Relaxed structures from a DFT study of Si on P's site at the P core of the 90° Shockley partial in InP (F-43m)

They can include metastable forms and reference structures, such as a clean host or a free molecule. Learned potentials proposed many of the starting structures, and made any amorphous part.

The defect in the dipole's cell (In288P287Si, charge +1), relaxed in r2SCAN:
576
Lattice="20.4103 -20.5032 0.021 22.9027 20.5032 -0.0398 0 0 16.707" pbc="T T T"
P 11.416 -10.678 0.024
P 21.135 -7.265 0.001
P 28.308 -7.254 -0.001
In 8.948 -6.396 0.02
In 23.545 -6.398 -0.001
In 30.71 -6.409 0.016
P 37.697 -3.927 0
P 8.855 -3.834 0.025
P 30.792 -3.849 -0.002
In 3.966 -2.988 0.009
P 3.58 -0.44 0.044
P 36.888 2.936 -0.003
P 22.07 2.987 -0.015
P 15.009 3.107 -0.006
In 17.388 3.911 -0.001
P 17.444 6.448 0.006
P 24.598 6.417 -0.009
P 31.877 6.36 0.038
In 34.304 7.236 -0.009
In 12.658 7.272 -0.015
In 19.838 7.289 -0.005
In 27.023 7.256 -0.005
P 12.65 9.804 -0.011
P 19.843 9.836 0.003
P 27.051 9.82 -0.007
In 15.048 10.635 0.037
In 22.239 10.696 -0.01
In 29.47 10.67 0.006
P 29.437 13.237 -0.013
P 22.185 13.253 -0.015
In 17.392 14.033 -0.002
In 24.588 14.102 -0.021
In 19.641 17.493 -0.028
In 8.167 0.438 0.085
In 31.868 3.776 0.098
P 15.011 13.173 0.093
In 14.544 0.599 0.199
In 33.208 -3.072 0.264
P 33.975 -0.605 0.918
In 12.059 0.604 1.47
P 36.041 -0.629 1.767
P 12.756 -3.736 1.937
In 12.671 -6.321 2.033
P 30.04 -0.489 1.993
In 25.367 0.445 1.992
In 40.878 0.446 2.045
P 11.429 3.041 2.028
In 6.739 3.912 2.049
In 13.788 3.957 2.049
In 9.058 7.308 2.037
P 22.882 20.06 2.045
P 17.636 -17.509 2.092
In 20.042 -16.65 2.096
P 19.918 -14.096 2.093
P 27.083 -14.051 2.072
In 15.027 -13.278 2.098
In 22.32 -13.239 2.092
P 15.036 -10.695 2.093
P 22.289 -10.683 2.088
P 29.449 -10.662 2.078
In 31.86 -9.878 2.087
In 10.213 -9.782 2.116
In 17.462 -9.833 2.095
In 24.686 -9.815 2.088
P 17.516 -7.264 2.098
P 24.722 -7.262 2.084
P 31.847 -7.347 2.09
P 10.232 -7.192 2.104
In 19.943 -6.411 2.091
In 27.123 -6.411 2.081
P 27.229 -3.856 2.071
P 5.222 -3.825 2.107
P 20.092 -3.848 2.094
In 36.522 -3.145 2.11
In 22.52 -2.971 2.079
In 29.631 -3.03 2.081
In 7.641 -2.936 2.146
In 15.28 -2.94 2.056
P 15.905 -0.45 2.104
P 22.923 -0.429 2.057
In 4.777 0.434 2.139
In 18.278 0.428 2.095
P 4.389 2.977 2.074
P 18.511 2.981 2.081
P 25.702 2.992 2.062
In 35.541 3.706 2.079
In 28.166 3.816 2.065
In 20.907 3.857 2.079
P 35.507 6.309 2.068
P 21.006 6.412 2.083
P 28.239 6.387 2.08
P 13.845 6.484 2.085
In 30.674 7.231 2.13
In 16.252 7.274 2.095
In 23.409 7.279 2.081
P 16.25 9.812 2.119
P 23.436 9.838 2.081
P 30.702 9.816 2.096
In 18.641 10.669 2.094
In 25.847 10.691 2.08
P 18.589 13.218 2.095
P 25.811 13.254 2.072
In 20.975 14.088 2.078
In 28.224 14.115 2.077
P 20.846 16.643 2.061
In 23.231 17.509 2.052
In 34.229 -6.525 2.222
P 33.029 2.88 2.242
P 7.228 -0.394 2.271
P 34.166 -3.991 2.403
In 32.356 0.402 2.639
P 12.333 -0.438 3.839
In 28.826 0.423 4.032
In 37.101 0.423 3.999
In 11.633 -2.903 4.086
P 26.431 -0.436 4.129
P 39.589 -0.437 4.06
P 14.929 2.975 4.113
P 36.856 2.968 4.15
P 7.876 3.104 4.145
In 39.292 3.833 4.132
In 10.254 3.966 4.109
P 10.257 6.498 4.12
P 24.443 16.645 4.145
In 19.643 17.526 4.138
P 21.235 -17.521 4.186
In 23.626 -16.656 4.189
P 16.279 -14.108 4.181
P 23.51 -14.105 4.182
In 18.697 -13.251 4.18
In 25.898 -13.238 4.177
P 11.419 -10.691 4.195
P 18.678 -10.689 4.178
P 25.856 -10.691 4.176
In 28.249 -9.854 4.17
In 13.832 -9.786 4.173
In 21.091 -9.832 4.177
P 21.14 -7.273 4.175
P 28.249 -7.318 4.173
P 13.861 -7.197 4.152
In 30.664 -6.579 4.185
In 16.31 -6.38 4.181
In 23.547 -6.402 4.172
In 9.027 -6.258 4.192
P 30.639 -4.06 4.162
P 37.711 -3.905 4.212
P 16.427 -3.811 4.187
P 23.684 -3.846 4.166
P 9.066 -3.646 4.196
In 3.94 -2.998 4.186
In 18.897 -2.977 4.177
In 26.094 -2.983 4.158
P 3.563 -0.45 4.192
P 19.347 -0.442 4.225
In 1.151 0.433 4.164
In 14.718 0.409 4.168
In 21.781 0.438 4.175
P 29.351 2.945 4.181
P 22.08 2.987 4.166
In 17.32 3.841 4.154
In 24.504 3.857 4.153
P 31.875 6.345 4.24
P 17.413 6.392 4.178
P 24.611 6.419 4.164
In 34.307 7.221 4.163
In 12.653 7.312 4.164
In 19.81 7.255 4.17
In 27.034 7.274 4.164
P 12.643 9.843 4.173
P 19.83 9.808 4.177
P 27.077 9.845 4.164
In 15.054 10.629 4.211
In 22.226 10.677 4.17
In 29.498 10.724 4.173
P 22.177 13.234 4.165
P 29.507 13.308 4.158
In 17.398 14.046 4.191
In 24.578 14.089 4.159
In 31.851 3.76 4.327
P 15.028 13.163 4.266
In 8.352 0.591 4.383
In 32.928 -3.118 4.486
P 32.247 -0.631 5.125
In 10.863 0.621 5.598
P 30.167 -0.629 5.947
P 36.13 -0.5 6.14
In 29.588 -3.124 6.242
In 40.825 0.431 6.155
In 25.342 0.457 6.247
P 11.43 3.055 6.165
In 20.89 3.844 6.249
In 28.128 3.846 6.246
In 13.807 3.893 6.182
P 13.837 6.434 6.233
In 9.063 7.301 6.217
P 25.805 13.238 6.244
In 28.217 14.094 6.24
P 20.838 16.651 6.231
In 23.224 17.518 6.23
P 22.861 20.07 6.199
P 17.607 -17.519 6.266
In 20.02 -16.662 6.271
P 19.905 -14.105 6.272
P 27.087 -14.058 6.277
In 15.069 -13.233 6.27
In 22.31 -13.249 6.271
P 15.052 -10.662 6.259
P 22.279 -10.692 6.269
P 29.451 -10.664 6.26
In 31.856 -9.859 6.287
In 10.214 -9.784 6.28
In 17.478 -9.822 6.265
In 24.677 -9.826 6.263
P 17.527 -7.259 6.257
P 24.708 -7.275 6.264
P 31.846 -7.326 6.298
P 10.229 -7.192 6.275
In 19.953 -6.41 6.262
In 27.111 -6.441 6.267
In 12.667 -6.326 6.261
P 5.208 -3.852 6.263
P 20.099 -3.852 6.256
P 27.189 -3.891 6.261
P 12.736 -3.735 6.264
In 22.527 -2.979 6.257
In 36.505 -3.047 6.28
In 7.616 -2.944 6.258
In 15.237 -2.95 6.296
P 7.037 -0.443 6.337
P 22.925 -0.438 6.266
In 4.656 0.431 6.309
In 18.128 0.433 6.293
P 4.392 2.983 6.262
P 18.474 2.975 6.252
P 25.681 3.002 6.253
In 35.638 3.832 6.279
In 6.753 3.902 6.254
P 20.996 6.401 6.258
P 28.228 6.41 6.26
P 35.556 6.396 6.254
In 16.237 7.259 6.262
In 23.404 7.266 6.252
In 30.659 7.261 6.301
P 16.245 9.8 6.295
P 23.433 9.825 6.256
P 30.696 9.837 6.267
In 18.639 10.652 6.265
In 25.845 10.676 6.252
P 18.596 13.2 6.269
In 20.973 14.093 6.25
In 34.238 -6.514 6.369
P 15.652 -0.403 6.385
P 33.218 2.935 6.422
P 34.185 -3.974 6.491
In 33.841 0.454 6.831
P 10.707 -0.423 8.021
In 29.126 0.422 8.205
In 37.356 0.398 8.182
In 10.288 3.938 8.244
In 28.277 -9.807 8.348
P 13.889 -7.236 8.331
P 16.472 -3.85 8.349
P 23.692 -3.84 8.347
In 26.102 -2.958 8.345
In 11.292 -2.937 8.267
P 39.751 -0.454 8.286
P 26.623 -0.431 8.257
In 21.736 0.439 8.335
P 7.95 2.99 8.319
P 22.059 2.985 8.343
P 29.39 2.97 8.307
P 14.947 3.135 8.329
In 39.29 3.847 8.327
In 17.369 3.894 8.341
In 24.486 3.861 8.341
P 24.595 6.417 8.347
P 10.258 6.468 8.299
In 34.305 7.241 8.346
In 12.661 7.272 8.32
In 19.827 7.277 8.347
P 12.651 9.804 8.337
P 27.053 9.823 8.347
In 22.235 10.688 8.344
P 22.183 13.246 8.34
P 29.445 13.245 8.337
In 24.586 14.097 8.332
P 24.46 16.655 8.317
In 19.637 17.493 8.326
P 21.229 -17.522 8.361
In 23.619 -16.654 8.363
P 16.281 -14.095 8.363
P 23.515 -14.098 8.36
In 18.698 -13.242 8.362
In 25.895 -13.199 8.351
P 11.416 -10.675 8.374
P 18.675 -10.68 8.358
P 25.876 -10.653 8.353
In 13.84 -9.812 8.354
In 21.089 -9.826 8.356
P 21.137 -7.266 8.355
P 28.305 -7.259 8.355
In 8.956 -6.38 8.365
In 16.331 -6.411 8.352
In 23.547 -6.399 8.353
In 30.706 -6.419 8.378
P 30.781 -3.86 8.366
P 37.692 -3.927 8.358
P 8.868 -3.812 8.361
In 3.965 -2.991 8.357
In 18.923 -2.998 8.351
P 19.313 -0.456 8.356
P 3.548 -0.449 8.413
In 1.115 0.428 8.357
In 8.262 0.434 8.372
P 36.88 2.935 8.35
P 17.427 6.434 8.354
P 31.878 6.366 8.382
In 27.021 7.258 8.353
P 19.837 9.826 8.357
In 15.047 10.638 8.382
In 29.473 10.676 8.36
P 15.007 13.178 8.439
In 17.391 14.032 8.351
In 14.633 0.632 8.488
In 31.87 3.785 8.456
In 33.184 -3.069 8.656
P 33.914 -0.594 9.263
In 11.914 0.66 9.951
P 35.994 -0.631 10.099
P 12.73 -3.737 10.305
P 30.075 -0.499 10.347
In 25.368 0.443 10.338
P 17.63 -17.509 10.444
In 20.035 -16.65 10.449
P 19.915 -14.096 10.447
P 27.089 -14.066 10.427
In 22.316 -13.239 10.444
P 15.038 -10.69 10.447
P 22.286 -10.685 10.441
P 29.449 -10.674 10.431
In 31.86 -9.888 10.44
In 17.463 -9.832 10.449
In 24.684 -9.819 10.442
P 31.843 -7.361 10.446
P 24.721 -7.267 10.438
In 19.945 -6.413 10.445
In 27.122 -6.415 10.44
In 12.664 -6.33 10.392
P 20.092 -3.851 10.447
P 27.229 -3.862 10.428
In 15.249 -2.98 10.414
In 22.521 -2.975 10.431
P 22.918 -0.432 10.406
In 40.853 0.444 10.398
P 4.408 2.976 10.427
P 18.477 2.981 10.436
P 25.705 2.989 10.413
P 11.426 3.109 10.362
In 35.53 3.721 10.431
In 28.174 3.812 10.428
In 6.763 3.897 10.377
In 20.89 3.851 10.433
In 13.801 3.986 10.427
P 35.512 6.321 10.421
P 20.995 6.406 10.438
P 28.241 6.384 10.433
P 13.841 6.503 10.436
In 9.062 7.298 10.382
In 16.255 7.278 10.447
In 23.402 7.275 10.436
P 23.433 9.834 10.435
P 30.701 9.813 10.447
In 18.639 10.67 10.447
In 25.846 10.689 10.434
P 18.586 13.218 10.449
P 25.812 13.253 10.425
In 20.971 14.087 10.43
In 28.226 14.112 10.427
P 20.842 16.642 10.414
In 23.227 17.508 10.403
P 22.857 20.056 10.402
In 15.029 -13.272 10.453
In 10.211 -9.785 10.467
P 17.517 -7.263 10.452
P 10.225 -7.193 10.453
P 5.226 -3.825 10.457
In 36.495 -3.146 10.459
In 7.647 -2.95 10.483
In 29.631 -3.03 10.461
P 15.767 -0.452 10.492
In 4.787 0.433 10.466
In 18.201 0.436 10.451
In 30.677 7.226 10.484
P 16.248 9.815 10.467
In 34.224 -6.532 10.573
P 7.271 -0.395 10.562
P 33.038 2.904 10.571
P 34.154 -4.011 10.77
In 32.392 0.428 11.095
P 12.212 -0.43 12.28
P 39.569 -0.436 12.412
In 28.827 0.407 12.375
In 37.07 0.419 12.358
P 21.238 -17.522 12.534
In 23.628 -16.655 12.534
P 16.278 -14.109 12.534
P 23.507 -14.106 12.533
In 18.695 -13.253 12.533
In 25.896 -13.247 12.527
P 11.42 -10.686 12.548
P 18.678 -10.691 12.531
P 25.852 -10.702 12.528
In 28.246 -9.868 12.523
In 13.833 -9.784 12.528
In 21.09 -9.835 12.53
P 21.139 -7.277 12.527
P 28.241 -7.337 12.528
P 13.86 -7.194 12.509
In 30.652 -6.588 12.539
In 16.31 -6.38 12.535
In 23.545 -6.405 12.524
In 9.02 -6.286 12.548
P 30.65 -4.085 12.518
P 23.681 -3.851 12.517
P 16.422 -3.808 12.541
P 9.043 -3.671 12.549
In 3.944 -3.001 12.537
In 18.895 -2.979 12.528
In 26.09 -2.986 12.511
In 11.591 -2.947 12.459
P 3.571 -0.452 12.521
P 26.424 -0.441 12.467
In 1.15 0.432 12.504
In 21.755 0.434 12.514
P 29.369 2.935 12.531
P 14.91 2.993 12.491
P 22.072 2.983 12.513
P 36.847 2.969 12.499
P 7.91 3.124 12.508
In 17.318 3.845 12.528
In 24.502 3.849 12.503
In 39.282 3.83 12.484
In 10.289 3.985 12.483
P 17.404 6.396 12.536
P 24.609 6.413 12.515
P 10.26 6.507 12.479
In 34.308 7.225 12.517
In 12.66 7.316 12.529
In 19.806 7.255 12.528
In 27.034 7.267 12.517
P 12.643 9.843 12.53
P 19.827 9.808 12.531
P 27.074 9.84 12.517
In 22.224 10.677 12.524
In 29.496 10.713 12.528
P 22.176 13.235 12.518
P 29.499 13.299 12.512
In 17.391 14.054 12.542
In 24.577 14.089 12.511
P 24.446 16.646 12.496
In 19.634 17.528 12.488
P 37.701 -3.898 12.56
P 19.301 -0.438 12.565
In 14.649 0.445 12.596
P 31.879 6.345 12.593
In 15.056 10.626 12.565
P 15.027 13.155 12.616
In 8.257 0.618 12.693
In 31.88 3.755 12.685
In 32.926 -3.054 12.834
Si 32.239 -0.626 13.509
In 10.944 0.635 14.192
P 30.091 -0.632 14.329
P 36.15 -0.492 14.522
In 40.825 0.429 14.5
P 22.867 20.071 14.544
P 17.605 -17.52 14.615
In 20.018 -16.664 14.62
P 19.904 -14.107 14.624
P 27.088 -14.06 14.628
In 22.307 -13.251 14.623
In 15.075 -13.226 14.623
P 15.057 -10.657 14.612
P 22.276 -10.695 14.622
P 29.451 -10.669 14.616
In 31.855 -9.86 14.646
In 10.215 -9.789 14.636
In 17.481 -9.819 14.617
In 24.673 -9.83 14.614
P 17.529 -7.257 14.609
P 24.702 -7.28 14.617
P 10.228 -7.196 14.635
In 19.954 -6.409 14.613
In 27.103 -6.449 14.617
In 12.667 -6.326 14.62
P 20.099 -3.852 14.604
P 27.178 -3.903 14.613
P 5.208 -3.849 14.619
P 12.734 -3.729 14.624
In 29.574 -3.124 14.577
In 7.626 -2.973 14.624
In 22.527 -2.979 14.606
In 36.496 -3.039 14.633
P 22.923 -0.438 14.597
In 4.662 0.439 14.627
In 25.344 0.453 14.586
P 4.395 2.987 14.607
P 18.48 2.975 14.611
P 25.687 2.998 14.6
P 11.427 3.091 14.561
In 20.893 3.842 14.602
In 28.139 3.84 14.588
In 35.643 3.846 14.635
In 6.756 3.903 14.634
In 13.844 3.893 14.606
P 13.834 6.435 14.601
P 20.998 6.401 14.611
P 28.231 6.405 14.612
P 35.565 6.41 14.607
In 9.064 7.298 14.585
In 16.237 7.26 14.629
In 23.406 7.265 14.603
P 23.433 9.826 14.609
P 30.698 9.831 14.623
In 18.637 10.656 14.619
In 25.846 10.676 14.605
P 18.593 13.204 14.619
P 25.804 13.24 14.597
In 20.971 14.096 14.602
In 28.217 14.092 14.596
P 20.838 16.654 14.579
In 23.224 17.519 14.58
P 31.847 -7.331 14.65
In 34.243 -6.525 14.725
In 15.243 -2.93 14.653
P 7.069 -0.45 14.675
In 18.103 0.434 14.658
In 30.664 7.253 14.655
P 16.243 9.801 14.652
P 34.192 -4.001 14.821
P 15.631 -0.385 14.77
P 33.242 2.957 14.793
In 33.826 0.436 15.185
P 10.53 -0.477 16.452
In 29.098 0.419 16.519
In 37.386 0.404 16.54
In 11.276 -2.958 16.627
P 39.777 -0.454 16.644
P 26.601 -0.429 16.62
P 21.227 -17.524 16.708
In 23.615 -16.654 16.717
P 16.284 -14.094 16.716
P 23.515 -14.098 16.71
In 18.701 -13.242 16.716
In 25.892 -13.194 16.704
P 18.676 -10.679 16.712
P 25.876 -10.649 16.703
In 13.84 -9.815 16.707
In 21.089 -9.825 16.71
In 28.277 -9.802 16.7
P 13.893 -7.24 16.683
In 16.333 -6.407 16.703
P 16.479 -3.849 16.696
P 23.686 -3.838 16.701
In 18.928 -2.993 16.7
In 26.096 -2.958 16.692
P 19.349 -0.457 16.686
In 1.135 0.427 16.697
In 21.759 0.44 16.675
P 7.933 2.997 16.696
P 29.386 2.966 16.662
In 39.296 3.848 16.682
In 10.281 3.933 16.676
In 24.494 3.86 16.688
P 10.255 6.465 16.665
P 24.461 16.66 16.669
